crystal	symmetry	case	method	result
YRh₂GaSi(100)	P4/nmm	4.1 Å film	hybrid DFT (HSE06)	density of states within about 0.2 eV of the Fermi level 0.310 states/eV per atom
Sc₅GeTe₅(100)	C2/m	18.1 Å film	DFT (PBEsol)	density of states within about 0.2 eV of the Fermi level 0.377 states/eV per atom
YB2C2	I4/mcm	(101) surface, 10.6 Å film	optB86b-vdW	density of states within about 0.2 eV of the Fermi level 0.192 states/eV per atom
TiNb2V	F-43m	(110) surface, 9.0 Å film	BEEF-vdW	density of states within about 0.2 eV of the Fermi level 1.657 states/eV per atom; spin polarisation near the Fermi level -5.51 %; largest spin moment on one atom 1.670 μB
VMo	-	(001) surface slab, about 12 Å thick ({100} on the underlying cubic axes), with Re for the outermost Mo	DFT (PBEsol)	density of states within about 0.2 eV of the Fermi level 1.060 states/eV per atom
potassium hexabromoiridate(IV) (K₂IrBr₆)	Fm-3m	-	DFT-LDA	density of states within about 0.2 eV of the Fermi level 0.880 states/eV per atom
Sc₃Ga	P6₃/mmc	-	DFT-LDA	density of states within about 0.2 eV of the Fermi level 1.736 states/eV per atom
CaNiPN(100)	P4/nmm	7.2 Å film	hybrid DFT (HSE06)	density of states within about 0.2 eV of the Fermi level 0.305 states/eV per atom
MgLaGa₂Al(100)	I-4m2	8.6 Å film	v2-sregTM	density of states within about 0.2 eV of the Fermi level 0.558 states/eV per atom
TiTa	P4/mmm	-	DFT (r2SCAN)	density of states within about 0.2 eV of the Fermi level 1.688 states/eV per atom
In2Sn5	Immm	-	HSE12	density of states within about 0.2 eV of the Fermi level 0.444 states/eV per atom
Hf2B3	Cmcm	(100) surface, 3.4 Å film	hybrid DFT (HSE06)	density of states within about 0.2 eV of the Fermi level 0.309 states/eV per atom
V2ZnN	P63/mmc	(10-10) surface, 9.9 Å film	hybrid DFT (HSE06)	density of states within about 0.2 eV of the Fermi level 0.338 states/eV per atom
Co₂ZrGe₂(100)	I4/mmm	7.5 Å film	DFT-LDA	density of states within about 0.2 eV of the Fermi level 1.155 states/eV per atom
SrPd₅Bi₂	-	(001) surface slab, about 12 Å thick (on the ordered crystal's own axes), with As for the outermost Bi	DFT (PBEsol)	density of states within about 0.2 eV of the Fermi level 0.787 states/eV per atom
UCuC2	P4/nmm	(100) surface, 3.5 Å film	DFT (r2SCAN)	density of states within about 0.2 eV of the Fermi level 0.723 states/eV per atom; spin polarisation near the Fermi level 54.46 %; largest spin moment on one atom 1.906 μB